Calculated properties

| Compound | Symmetry | System | Method | Remark | Electron work function [eV] |
|---|---|---|---|---|---|
| AgBrCl | - | neutral vacancy on the Ag sublattice (V_Ag) in a sheet, 36-atom cell | r2SCAN+D3(BJ)-ATM | doubtful | 6.56 |
| Rh3Ga intermetallic | No. 139 | (1 0 0) surface plane, 5.7 Å film | DFT-r2SCAN | - | 4.90 |
| V4Ni2P3 (vanadium nickel phosphide) | No. 38 | (0 1 0) surface plane, 20.9 Å film | DFT-r2SCAN | - | 4.12 |
| Hf4AlP (hafnium aluminum phosphide) | No. 97 | (1 0 0) surface plane, 9.8 Å film | HISS | - | 3.08 |
| IrRhAl2 intermetallic | No. 225 | (1 1 0) surface plane, 6.3 Å film | BEEF-vdW | - | 5.08 |
| In3Te (indium telluride) | No. 62 | (0 0 1) surface plane, 16.1 Å film | DFT-PBEsol | - | 3.96 |
| RhCo2Ni intermetallic | No. 139 | (1 0 0) surface plane, 7.1 Å film | DFT-r2SCAN | - | 4.67 |
| Zr2NbSe6 (zirconium niobium selenide) | No. 12 | 2D slab, 1 layer | BEEF-vdW | doubtful | 5.38 |